According to EAM (force field), the intermetallic TiW2(100) surface in Fmmm, orthorhombic (t_film = 7.9 Å) has a surface energy σ of 2.46 J/m².

According to LDA, a freestanding sheet of GaTeCl has a conduction band minimum below the vacuum level of 4.26 eV.

At the PBE+D3(BJ) level, neutral gallium on the tellurium site (next to 3 Ga) in InGa3Te2Se2 in P3m1, trigonal (vs. pure elements, 32 atoms/cell) shows a ΔEf of 2.02 eV.

According to PBE0@PBE, ordered SnS1.5Se0.5 in P3m1, trigonal has a calculated widest DOS gap near the Fermi level EF of 1.889 eV and a calculated energy gap between occupied and unoccupied states of 1.889 eV.

According to PBE+U, the ilmenite-type MgTiO3(0001) surface (t_film = 9.2 Å) has a conduction band minimum below the vacuum level of 1.58 eV.

According to r²SCAN, BaSrSbVO6 in Pm, monoclinic has a total magnetic moment per atom of 0.07 μB per atom.

At the revTPSS level, In3GaP3Sb in Pm, monoclinic shows a calculated energy gap between occupied and unoccupied states of 0.017 eV.

At the PBE+D3(BJ) level, a freestanding sheet of AgP2SbSe6 in C2, monoclinic (2-layer stack) shows a directional harmonic mean hole mass ⟨1/mh*⟩⁻¹ of 0.863 m_e.

According to rev-vdW-DF2, 1T-CrTe2 has a calculated bandgap of 0.00 eV.

At the PBEsol level, cadmium zinc tin oxide (CdZnSn2O6) in R3, rhombohedral shows a formation energy from the elements of -1.54 eV atom⁻¹.

At the PBEsol level, Mg6P3Br2Cl in R32, rhombohedral (remark: doubtful) shows a mean electronic dielectric constant ε∞ of 5.819 and a long-wavelength index of refraction (isotropic average) of 2.412.

According to HSE03, the (100) surface of YNbO4 in P21 (5.1 Å film) has a conduction band minimum below the vacuum level of 3.76 eV.

According to PBE+D3(BJ), tantalum molybdenum sulfide (TaMoS4) in P-3m1, trigonal has a length of lattice vector a of 3.228 Å and a c of 24.04 Å.

At the PBE level, titanium niobium silicide (TiNbSi4) in Amm2, orthorhombic (remark: doubtful: it includes the strain energy of another functional's geometry) shows a formation energy from the elements of -0.48 eV atom⁻¹.

At the MACE-MPA-0 (machine-learned potential) level, the neutral oxygen self-interstitial in beryllium zinc oxide (Be5ZnO6) in Cm, monoclinic (vs. pure elements, 36 atoms/cell) shows a ΔEf of 1.75 eV.

At the PBEsol level, the Cd3STe2(100) surface in I-4m2, tetragonal (t_film = 6.8 Å) shows a valence band maximum below the vacuum level of 5.33 eV.